DFT results

crystal  system  functional  remark  ¹⁷O quadrupole coupling constant (C_Q) [MHz]
In-Ga-Zn oxide (amorphous, 3:1:2 metal atomic ratio)  O atom (bonded to 1 In and 3 Zn; 2.98 Å from the defect) at an O vacancy with one H 3.6 Å away (charge -1; as H on metal; the missing O was bonded to 3 In and 1 Ga; the metals nearest to the vacant site are Zn at 1.5 Å, Ga at 1.6 Å, In at 2.5 Å, Zn at 2.8 Å and Zn at 3.5 Å)  HSE06 on r²SCAN geometries  such values missed their lab check; a learned potential made the glass; it may ionize in a larger cell; metals trap two of the electrons, and in HSE06 such forms are almost never as stable as charge +1  2.14